Computed values

Calculations on a neutral Sr-site vacancy in Bi3Sr [Pm-3m] (strontium-rich environment) with r²SCAN+rVV10 yield a unrelaxed formation energy of 3.10 eV.